{"compound": "MoN(10-10) on CaCN2(01-12)", "method": "r2SCAN+rVV10", "remark": "this method failed a lab check: work of separation", "work of separation [J/m²]": 1.49}
{"compound": "InGaN2(110) [wurtzite (10-10)] on BaGeO3(001)", "method": "r2SCAN+rVV10", "work of separation [J/m²]": 1.33, "shortest distance across [Å]": 1.96, "interface dipole [eV]": 1.65}
{"compound": "WC(10-10) on Zr3Ge(100)", "method": "r2SCAN+rVV10", "work of separation [J/m²]": 4.52, "shortest distance across [Å]": 2.15, "contact potential [eV]": 2.23}
{"compound": "NaBr(110) on RbDyS2(10-14), coincidence cell 2", "method": "r2SCAN+rVV10", "work of separation [J/m²]": 0.436, "shortest distance across [Å]": 2.69, "interface dipole [eV]": -0.196}